Q: What does r²SCAN+D3(BJ)-ATM give for TaTe5 in Cmcm (remark: doubtful: it includes the strain energy of another functional's geometry)?
A: The E_f is -0.2 eV atom⁻¹.

Q: What does PBEsol give for the NdAlH6 (11-20) surface in R-3m (15.7 Å film) (remark: doubtful)?
A: The net spin moment is 0.2 μ_B/atom.

Task: estimate the PBEsol result for Co3Pd2CuSe8 in R3m.
Answer: a 7.008 Å and cell length c 17.78 Å

Q: What does r²SCAN give for the (100) surface of HfZn8 in I4/mmm (8.3 Å film)?
A: The surface energy is 1.1 J m-2.

Task: estimate the r²SCAN+D3(BJ) result for a neutral Te antisite on the Se site (TeSe) (site 2 of 3) in ordered InTe0.5Se0.375S0.125 in P3m1 (48-atom cell).
Answer: computed E_LUMO − E_HOMO 0.188 eV

Q: What does TASK give for LaBiO2Br2 in P4mm?
A: The median photon energy of the optical transitions is 8.059 eV.

Q: What does HSE06 give for the Pd2Cu3Ga8 (010) surface in Cmmm (18.4 Å film) (remark: doubtful)?
A: The density of states within about 0.2 eV of the Fermi energy is 0.227 states/eV per atom.

Q: What does PET-MAD-S 1.6 (machine-learned potential) give for Si on the Ga site (SiGa) (site 1 of 2) in Cu11Ga3 in Pm (1 in 6)?
A: The substitution energy is 0.1 eV.

Q: What does EV93 give for a neutral Zn vacancy defect (VZn) (site 1 of 2) in Zn3GaAl12 in P4/mmm (32-atom cell)?
A: The density of states within about 0.4 eV of the Fermi energy is 0.393 states/eV per atom.

Task: estimate the r²SCAN result for Pt on the Pd site (PtPd) (site 2 of 5) in Pd12AuBi3 in P4/mmm (1 in 24).
Answer: a 4.065 Å, cell length c 16.28 Å, average distance from the dopant site to its 12 nearest neighbors 2.880 Å and ΔV/V (per-atom volumes) 0.104 %

Task: estimate the PET-MAD-S 1.6 (machine-learned potential) result for Fr2Se3 in Cmc21.
Answer: E_f -0.9 eV atom⁻¹

Q: What does PBEsol+SOC give for the RhNiCu4 (110) surface in P4/mmm (3.6 Å film)?
A: The surface energy is 2.1 J m-2.

Q: What does optB88-vdW give for neutral interstitial N (N_i) in MnPdNi4 in F-43m (24-atom cell)?
A: The density of states within about 0.4 eV of the Fermi energy is 1.217 states/eV per atom, the spin polarization around the Fermi energy is -13.14 % and the maximum local spin moment is 3.603 Bohr magnetons.

Q: What does PBEsol give for B1 sodium bromide?
A: The highest Γ-point phonon frequency of the simulation cell is 150.9 cm-1.

Task: estimate the r²SCAN+rVV10 result for Co2Ru4Ge2Si in Amm2.
Answer: atomic volume 13 Å^3/atom

Task: estimate the r²SCAN result for the (110) surface of CaMgAgGa in F-43m (7.3 Å film).
Answer: surface energy 0.8 J m-2